Simulation summary

1. Ca2Ir2InSn3 (010) surface [Cm], d_slab = 6.5 Å: DFT (r2SCAN) workfunction 3.9 eV
2. TlCuF3 (100) surface [I4/mcm], d_slab = 5.9 Å: DFT (PBEsol) workfunction 6.2 eV
3. ordered InSe0.5S0.5, neutral missing In atom (v_In) (next to 1 In, 2 S and 1 Se) in a sheet, 32 atoms per supercell: WC (remark: doubtful) workfunction 6.0 eV
4. IrCuAl2 (110) surface [Cmme], d_slab = 6.4 Å: DFT (PBEsol) workfunction 4.8 eV
5. YbRu2Si2, (100) slab, film thickness ~8 Å: hybrid DFT (HSE06) workfunction 4.4 eV
6. chromium diphosphide, (100) slab, film thickness ~7 Å: MS0 workfunction 4.6 eV
7. TaPd2Cu (110) surface [P4/mmm], d_slab = 8.0 Å: rev-vdW-DF2 workfunction 4.8 eV
8. YMnC2 (11-20) surface [P63/mmc], d_slab = 5.0 Å: hybrid DFT (HSE06) (remark: doubtful: the cells may differ in a second way, such as a distortion that only some of them made, so their differences needn't come from the stated change) workfunction 2.4 eV
9. MgSc2Pd4Sn (11-20) surface [R-3m], d_slab = 4.6 Å: hybrid DFT (HSE06) workfunction 3.7 eV
10. CaMgSb (100) surface [I4/mmm], d_slab = 8.8 Å: r2SCAN+SOC workfunction 3.6 eV
11. Sc3Ir2Cu (110) surface [P4/mmm], d_slab = 4.4 Å: r2SCAN+D3(BJ)+SOC workfunction 3.6 eV
12. Fe2PtPdNi2 [P4/mmm], (110) surface, 7.4 Å film: HISS workfunction 4.5 eV
13. AgCu3In (001) surface [P-1], d_slab = 6.1 Å: DFT (LDA) workfunction 4.4 eV
14. Sc3NiCu2 [Cmmm], (010) surface, 20.2 Å film: mBEEF workfunction 3.5 eV
15. Rb2TcCl2Br4 [I4/mmm], (101) surface, 17.5 Å film: DFT (r2SCAN) workfunction 5.3 eV
16. YbSn3, (111) slab, ~11 Å thick, outermost Sn replaced by Ge: MVS workfunction 3.8 eV
17. ScTaN2 (11-20) surface [P63/mmc], d_slab = 7.6 Å: DFT (r2SCAN) workfunction 3.6 eV
18. MgRhSb [F-43m], (110) surface, 13.1 Å film: hybrid DFT (HSE06) workfunction 4.2 eV
19. MoPt6Ni5, (001) slab, ~11 Å thick ({110} of the parent tetragonal lattice): optPBE-vdW workfunction 5.4 eV
20. Ti2Nb3N5 (001) surface [C2/m], d_slab = 19.4 Å: r2SCAN-L workfunction 3.2 eV
21. TiRu2Ni3Al4 (110) surface [P4mm], d_slab = 8.4 Å: DFT (PBEsol) workfunction 4.7 eV
22. CrB-type yttrium monosilicide (001) surface, d_slab = 17.1 Å: v2-sregTM workfunction 3.2 eV
23. InAlTe3 [R3m], two-dimensional crystal, 2-layer stack: optB88-vdW (remark: doubtful) workfunction 5.4 eV
24. La3BiS2 (11-20) surface [P-3m1], d_slab = 6.4 Å: r2SCAN+SOC workfunction 2.8 eV
25. TaNbWRu (110) surface [F-43m], d_slab = 4.5 Å: DFT (r2SCAN) workfunction 4.4 eV
26. Sc2Rh4ZnSn (10-10) surface [R-3m], d_slab = 6.4 Å: optPBE-vdW workfunction 4.1 eV
27. Ta2NbMo5 [I4/mmm], (100) surface, 9.0 Å film: DFT (PBEsol) workfunction 4.6 eV
28. Cs2TaF2Br4 (110) surface [C2/m], d_slab = 6.1 Å: DFT (PBEsol) workfunction 3.3 eV
29. BaScSn (100) surface [P4/nmm], d_slab = 9.9 Å: DFT (r2SCAN) workfunction 2.9 eV
30. Mg4SnSb (101) surface [P4/mmm], d_slab = 15.7 Å: BEEF-vdW workfunction 3.1 eV
31. Fr2Ni3S4 (110) surface [Fmmm], d_slab = 7.6 Å: DFT (PBEsol) workfunction 3.6 eV
32. Sr2HfBiO6 (010) surface [P21/c], d_slab = 8.9 Å: DFT (r2SCAN) (remark: doubtful: a missing or small moment may come from starting with too little spin, or none) workfunction 5.5 eV